Calculations on an adsorbed indium cluster of 4 atoms on single-layer MoSe2 (lowest-lying isomer found, unreacted with the support) with r2SCAN+rVV10 in VASP (remark: this method missed its lab check) yield an E_b/n relative to isolated gas-phase atoms (positive = bound) of 1.76 eV.